{"compound": "niobium diphosphide", "space_group": "Immm", "method": "MS0", "density of states within about 0.2 eV of the Fermi energy [states/eV per atom]": 0.117}
{"compound": "Ti2Sn2Te3SSe4", "space_group": "P1", "system": "+3.6% shear strain between [010] and [001]", "method": "r2SCAN meta-GGA", "remark": "without LO-TO splitting", "highest optical phonon frequency at Γ [1/cm]": 404}